DFT results

| Compound | Space group | Case | Method | ΔE$_{sub}$ [eV] |
|---|---|---|---|---|
| VNi$_{2}$Al | P4/mmm | substitutional Pd on the Ni site (Pd$_{Ni}$), 1 out of 16 | MACE-MPA-0 (machine-learned potential) | -0.13 |